Q: What does r2SCAN meta-GGA give for SrAg2SiS4 in I222?
A: The atomic volume is 22.0 Å³ per atom.